mBJ gives monoclinic CdMg2Se3 in Cc, monoclinic (remark: doubtful) a hole mass (harmonic mean over directions) of 0.651 m_e.

DFT-r2SCAN predicts that Y4S3O4 in Amm2 has a hole mass (harmonic mean over directions) of 0.898 m_e.

N12-SX predicts that triclinic AlSbTe3 in P-1, triclinic (remark: doubtful) has a hole mass (harmonic mean over directions) of 0.553 m_e.

GAM gives an isolated sheet of triclinic CdH3I3S in P1, triclinic (4 layers) a hole mass (harmonic mean over directions) of 1.496 m_e.

r2SCAN+SOC gives monoclinic HgSe2Zn in Cm, monoclinic a hole mass (harmonic mean over directions) of 0.105 m_e and an energy of mixing from ZnSe and HgSe in the P63mc structure of 20.07 meV/atom.

DFT-HSE06 predicts that monoclinic Mo4S2Se3Te3 in Pm, monoclinic has a hole mass (harmonic mean over directions) of 1.031 m_e.

r2SCAN+D3(BJ) gives InGaSe2 in Imm2 a hole mass (harmonic mean over directions) of 0.261 m_e.

DFT-PBEsol gives orthorhombic CsF4TlZn in Fmm2, orthorhombic a hole mass (harmonic mean over directions) of 1.640 m_e.

TASK predicts that an isolated sheet of rhombohedral BaBi2O4 in R-3m, rhombohedral (3 layers) has a hole mass (harmonic mean over directions) of 0.810 m_e.

vdW-DF-cx predicts that an isolated sheet of In2Te5(II) (3 layers) has a hole mass (harmonic mean over directions) of 0.476 m_e.

SOGGA11 gives CdHgZn2S3Se in Cm a hole mass (harmonic mean over directions) of 0.444 m_e and an energy of mixing from Hg2Zn2S3Se and Cd2Zn2S3Se in the Cm structure of -1.397 meV/atom.

rVV10 gives an isolated sheet of monoclinic Ga3InSe4 in Cm, monoclinic (2 layers) a hole mass (harmonic mean over directions) of 1.794 m_e.